Simulation summary

formula & case & functional & remark & result \\
\hline
SiH₃N(CH₃)₂ on Ru/Si-terminated CsCl-type RuSi(110) precovered with 7.2 Cl atoms per square nanometre & periodic surface cell of 0.97 square nanometres & rev-vdW-DF2 & the surface itself rearranges; the layer rearranges into a higher form than its reference, and a lower one may exist & shortest bond from adsorbate Si to surface Ru 2.44 Å; shortest bond from adsorbate H to surface Ru 1.66 Å; longest C-N bond length within the adsorbate 1.46 Å; N-Si bond length within the adsorbate 1.71 Å; longest Si-H bond length within the adsorbate 1.80 Å \\
Si₂H₆ on Cl-precovered Ru(0001) (5.9 Cl/nm²) & periodic surface cell of 1.02 square nanometres & rev-vdW-DF2 & an adsorbate has partly split; it may split as it lands & shortest bond from adsorbate Si to surface Ru 2.37 Å; shortest bond from adsorbate H to surface Ru 1.69 Å; longest Si-H bond length within the adsorbate 1.83 Å; Si-Si bond length within the adsorbate 2.83 Å \\